Computed values

We ran r2SCAN meta-GGA on the (100) face of orthorhombic Mn$_4$Pd$_3$Zn [Pmmm] and found that its surface energy γ is 1.62 J m-2.